Computed values

Within vdW-DF2, a methanol molecule adsorbed on the clean (100) surface of TiN (coverage 0.86 per nm², intact) (remark: the program warned about an electronic state) is found to have a shortest O-Ti bond length between adsorbate and surface of 2.32 angstrom.